formula, case, theory, remark, result
"H/Si(100)-(2×1) (1 ML, one H per dimer atom)", "C atom (in C5H6F3O2; bonded to 2 C and O) of reacted trifluoroacetylacetone (enol) (turned into C5H6F3O2 (with H from the slab, on Si)), adsorbed at a surface density of 0.85 × 10¹⁴ per cm²", r2SCAN on r2SCAN+rVV10 geometries, other products may be lower, "Bader charge of C (ground state) 0.64 e; Bader charge of C (with the core hole, counting its charge) -0.59 e; adsorbate's gain of Bader electrons with the core hole (which overstates the charge transfer) 0.11"
gaseous VCl2, name: vanadium dichloride, ωB97X-D3(BJ), -, Hirshfeld charge on the V atom 0.46 e; Hirshfeld charge on each Cl atom -0.23 e; Hirshfeld spin population on the V atom 2.98; Hirshfeld spin population on each Cl atom 0.01
substitutional N on the O site in amorphous In-Zn-O (In:Zn = 1:5), "in place of an O atom that was bonded to Zn at 1.98 and 2.01 Å and In at 2.16 and 2.23 Å, Fermi level at the bottom of the conduction band, with 1/2 N2 and 1/2 O2 as references", DFT-r2SCAN, "a learned potential made the glass; not checked against measurements, and a related check on crystals missed; a single hole may be bound too weakly; one site in one model", formation energy (charge 0) 4.60 eV
N dangling bond (backed by three Ga) with added F near the interface of Al2O3 on GaN(0001), "depth 1.3 Å in the GaN, N-polar (000-1) face against Al2O3, interface 2", DFT-HSE06, "one site in one model; the site was built around H, so may be tight; a lower structure may be missing; not checked against measurements", binding energy (positive if bound) relative to interstitial F 5.1 Å into the GaN (Fermi level at the VBM of GaN) 2.13 eV